r2SCAN meta-GGA gives Na2BeGeO4 [P21/c] (at 300 K) an a-axis phonon thermal conductivity κ_ph of 4.2 W m-1 K-1, a lattice thermal conductivity along the b axis of 3.7 W m-1 K-1 and a lattice thermal conductivity along the c axis of 3.2 W m-1 K-1.